DFT results

Calculations on the reaction O-Ru(EtCp)* + H2 → O-RuH* + EtCpH (co-reactant's ligand exchange; following O-H* + Ru(EtCp)(dmpd) → O-Ru(EtCp)* + Hdmpd; the grafted Ru is bonded to one O and one OH of the surface; dmpd = 2,4-dimethylpentadienyl) on hydroxylated α-cristobalite SiO2(101) with 4.9 single silanols per nm² (1.63 nm² slab cell) with r²SCAN+rVV10 (remark: this method missed its lab check on barriers; a higher saddle may lie on the way; a lower path may exist; a spin crossing wasn't calculated; the products lie above the transition state; the reference surface relaxed to a lower form; the saddle covers only part of the step) yield a forward reaction barrier from the adsorbed state of 0.31 eV, a TS energy vs. separated reactants of -0.14 eV and an energetic span of the reaction path, desorption included (largest rise from any state to a later one) of 3.53 eV. Calculations on an In atom (neighbours O at 1.99, 2.05, 2.10 and 2.14 Å; nearest metal In at 3.16 Å; 4.4 Å from the defect) at an O vacancy (charge +1; the missing O was bonded to 2 In and 2 Zn; nearest metals In at 2.2 Å, Zn at 2.4 Å, In at 2.5 Å, Zn at 2.6 Å and Ga at 3.7 Å) in amorphous InGaZnO4 of low density (5.24 g/cm³) with LAK on r²SCAN geometries (remark: a learned potential made the glass; this form is never the stable one in HSE06) yield a Ns↑ − Ns↓ in the atom's PAW sphere of 0.002 electrons, a p-electron spin moment of the atom within its PAW sphere of 0.001 electrons and a d component of the site-projected spin magnetisation (PAW sphere) of 0.001 electrons.